First-principles data

HSE03 predicts that InBiGaAlSb4 (100) (I-4) (12.8 Å film) has an ionization potential of 5.2 eV.

PBEsol gives the (100) surface of InAl2P2As (Imm2) (6.0 Å film) an ionization potential of 5.4 eV.

PBE gives B1 hafnium(III) nitride (001) (20.4 Å film) a density of states within about 0.2 eV of the Fermi level of 0.301 states/eV per atom.

rev-vdW-DF2 predicts that a freestanding sheet of MoReS4 (Pmmn) (2 layers) has a work function of 4.4 eV.

r2SCAN predicts that SrAgAs (P6_3/mmc) has a computed gap between filled and empty levels of 0.084 eV.

SevenNet-0 (machine-learned potential) gives Mg2ZnO3 (11-20) (P-3m1) (6.0 Å film) a surface energy of 1.9 J/m2.

r2SCAN gives kesterite copper zinc tin sulphide a lattice constant a of 5.415 Å and a lattice constant c of 10.82 Å. As measured, it has a = 5.428, c = 10.864 Å (kesterite, powder, stoichiometric, quenched from 750 C, neutron diffraction).

SevenNet-l3i5 (machine-learned potential) predicts that ordered Sn0.5Si0.5HfO4 (Pmmm) has a shear modulus (Hill average) of 97.04 GPa, a Young's modulus (Hill average) of 254.4 GPa, a highest zone-centre vibration of the computed cell of 855.7 cm⁻¹, a Poisson's ratio (Hill average) of 0.311, a longitudinal speed of sound in a polycrystal of 6.858 km/s and a transverse speed of sound in a polycrystal of 3.593 km/s.

PBE predicts that a neutral Al vacancy (next to 8 Al, 3 Nb and 1 Ti) in TiNbAl6 (C2/m) (24-atom cell, from the pure elements) has a formation energy of 2.7 eV.

PBE predicts that HfMoP (P-62m) has a lattice constant a of 6.923 Å, a lattice constant c of 3.413 Å, a density of 10.74 g/cm³, a mean distance to the nearest neighbour of 2.575 Å and a shortest distance between two atoms of 2.444 Å.

PBEsol predicts that EuPd2Si2 (100) (I4/mmm) (4.2 Å film) has a magnetic moment of 1.4 μB/atom.

PBE predicts that a thin film exposing the (001) face of tungsten silicide (about 8 Å thick, with Ge for the outermost Si) has a density of states within about 0.2 eV of the Fermi level of 0.600 states/eV per atom.